Computed values

Compound & Symmetry & Method & Remark & Maximum zone-center phonon frequency (no LO-TO splitting) [cm^-1] & expt. \\
\hline
AgB₃BaS₆ & Cc & r2SCAN & without LO-TO splitting & 940 & - \\
Cu₆P₂Sr & P4/mmm & r2SCAN & without LO-TO splitting & 328 & - \\
barium squarate & I4/mcm & r2SCAN & without LO-TO splitting & 1821 & - \\
copper magnesium tin selenide & P4̄2m & r2SCAN & without LO-TO splitting & 305 & - \\
FeSO3 & R-3 & r²SCAN+U & without LO-TO splitting & 981 & - \\
AlGaMnSe₄ & I4̄ & r²SCAN+rVV10 & without LO-TO splitting & 364 & - \\
monoclinic beta-molybdic anhydride & - & r2SCAN & without LO-TO splitting & 1031 & MoO3 (α, orthorhombic, Pnma): highest zone-centre phonon = 995 cm⁻¹ (powder, Raman-active modes only, Raman scattering) \\
HfNiGe & F-43m & r2SCAN & without LO-TO splitting & 246 & - \\